Computed values

Q: What does r2SCAN+rVV10 give for orthorhombic Ba2MgP2(0 1 1) (Cmc2_1, No. 36)?
A: The surface formation energy is 0.74 J m⁻².

Task: estimate the DFT (r2SCAN) result for monoclinic Fe4AlGe(0 0 1) (C2/m, No. 12).
Answer: surface formation energy 1.62 J m⁻²